Computed values

MnNbRh2 [P4/mmm, no. 123] by GGA-PBEsol => net magnetization 1.0 Bohr magnetons per atom
CrLaO4 [I41/a, no. 88], on the lattice of LaMoO4 by BEEF-vdW => net magnetization 0.2 Bohr magnetons per atom
CrRh3 [Pm-3m] by PBEsol+SOC => net magnetization 0.3 Bohr magnetons per atom
Al3BCo6Y2 [P-6m2, no. 187], -1% uniaxial strain along [0001] by GGA-PBEsol (remark: doubtful) => net magnetization 0.0 Bohr magnetons per atom
Pt3S5Se5V2 [P3m1, no. 156] by MS-B86bl => net magnetization 0.2 Bohr magnetons per atom
Ni5Pt4 [I4/mmm, no. 139] by GGA-PBEsol => net magnetization 0.5 Bohr magnetons per atom
Co3Fe2Sn [P-3m1, no. 164], on the lattice of Fe2Co3Ga by r²SCAN => net magnetization 1.8 Bohr magnetons per atom
AgCo8 [I4/mmm, no. 139] by SOGGA => net magnetization 1.4 Bohr magnetons per atom
Co5Zr [F-43m, no. 216] by optB86b-vdW => net magnetization 1.1 Bohr magnetons per atom
Co2FePd [P4/mmm, no. 123], on the lattice of FeCo2Ni by WC => net magnetization 1.5 Bohr magnetons per atom
AlC3Cr2Ta2 [P63/mmc, no. 194], -1% biaxial strain in the (0001) plane by GGA-PBEsol => net magnetization 0.1 Bohr magnetons per atom
ReAu3Cu [C2/c], -1% biaxial strain in the (100) plane by HSE12s => net magnetization 0.5 Bohr magnetons per atom
CMn2 [Pnnm, no. 58], spins parallel by HSE12 => net magnetization 1.8 Bohr magnetons per atom
Fe3Ni4W [I4/mmm, no. 139], at 2 GPa by GGA-PBEsol => net magnetization 0.9 Bohr magnetons per atom
C2Cr2Hf3N3 [I4mm, no. 107] by HSE => net magnetization 0.6 Bohr magnetons per atom
O7Ru2Sr3 [I4/mmm, no. 139] by r²SCAN => net magnetization 0.3 Bohr magnetons per atom
UPt2In [I4/mmm], +1% biaxial strain in the (001) plane by HSE => net magnetization 0.0 Bohr magnetons per atom
B4Fe2Mo [Immm, no. 71], +2% biaxial strain in the (001) plane, other dimensions held by r²SCAN => net magnetization 0.4 Bohr magnetons per atom
Fe6Ge4HfSi2 [P6/mmm, no. 191] by DFT-LDA (remark: doubtful) => net magnetization 0.0 Bohr magnetons per atom
L21 Co2CrGe by MVS => net magnetization 1.0 Bohr magnetons per atom
Au5Mn [C2/m, no. 12] by r²SCAN => net magnetization 0.8 Bohr magnetons per atom
Sr2Cu2CoO2S2 [I4/mmm] by MS0 (remark: doubtful: the cells may be in different spin or electronic states, so their differences needn't come from the stated change) => net magnetization 0.2 Bohr magnetons per atom
cubic BiFeO3 by PBEsol+SOC (remark: not the ground state) => net magnetization 0.0 Bohr magnetons per atom; vs observed: BiFeO3 (perovskite): saturation moment per atom = 0.01 μB (in a saturating field, 5 K, weak ferromagnetism of canted antiferromagnet, epitaxial film, SQUID magnetometry)
Co5Ni3 [I-4m2, no. 119] by HSE => net magnetization 1.4 Bohr magnetons per atom
bcc Fe [Im-3m] by PBEsol+SOC => net magnetization 2.1 Bohr magnetons per atom; vs observed: saturation moment per atom = 2.22 μB (ground state)
K3CrO4 [I-42m] by LDA+U => net magnetization 0.1 Bohr magnetons per atom
CoTi2 [I4/mmm, no. 139], +2.4% uniaxial strain along [110], other dimensions held by r2SCAN-L => net magnetization 0.2 Bohr magnetons per atom
Co6NiPt [P4/nmm, no. 129], on the lattice of NiPtCu6 by r²SCAN => net magnetization 1.6 Bohr magnetons per atom
ClHoS [Pmmn, no. 59], +1.5% uniaxial strain along [001] by HSE06+D3(BJ) => net magnetization 1.3 Bohr magnetons per atom
hexagonal F6MnRb2, spins ferromagnetic by HSE => net magnetization 0.3 Bohr magnetons per atom
CrInPd6 [P4/mmm, no. 123], +1% uniaxial strain along [100] by GAM => net magnetization 0.0 Bohr magnetons per atom
Cs2NaTbCl6 [Fm-3m] by r²SCAN => net magnetization 0.6 Bohr magnetons per atom